Simulation summary

- NiFeAs [P4/nmm, tetragonal]: DFT (r2SCAN) ratio of absorption cross-section to particle volume for a small sphere suspended in water at wavelengths of 400 to 700 nm 15 μm²/μm³, ratio of absorption cross-section to particle volume for a small sphere suspended in water at wavelengths of 700 to 1350 nm 6.6 μm²/μm³
- NbTa4Ti [P-3m1, trigonal]: DFT (r2SCAN) Ti 3d projected DOS at the Fermi level (states/eV per Ti atom) 1.58, Ta 5d projected DOS at the Fermi level (states/eV per Ta atom) 1.04, Nb 4d projected DOS at the Fermi level (states/eV per Nb atom) 1.09
- MnYGe [P4/nmm, tetragonal]: DFT (r2SCAN) ΔH_f -0.72 eV per atom
- SnIn2Pd4La [R-3m, rhombohedral]: DFT (r2SCAN) spectral width of the indefinite-permittivity range 0.00 eV, average interband dielectric loss factor ε″ over the 800–2500 nm band 32
- Ga2AgCa3 [P4/mmm, tetragonal]: DFT (r2SCAN) number of electrons in occupied 4d states per Ag atom 9.9, silver 4d band centre (filled states only, Fermi level at zero) -4.90 eV, number of electrons in occupied 4s states per Ga atom 1.6, gallium 4s band centre (filled states only, Fermi level at zero) -5.84 eV, number of electrons in occupied 4p states per Ga atom 2.8, gallium 4p band centre (filled states only, Fermi level at zero) -1.46 eV
- PdRh2Zr3 [Cmmm, orthorhombic]: DFT (r2SCAN) Fermi-level density of states 0.96 per eV per atom
- BaSHI [P6_3mc, hexagonal]: r2SCAN+rVV10 volume 33.1 Å³ per atom
- ordered inverse spinel TiZn2O4: hybrid DFT (HSE06) calculated band-gap energy 4.16 eV [experiment: TiZn2O4 (cubic inverse spinel, Fd-3m): optical gap 3.44 eV (direct Tauc plot, phase assigned within multiphase powder, diffuse reflectance Tauc plot)]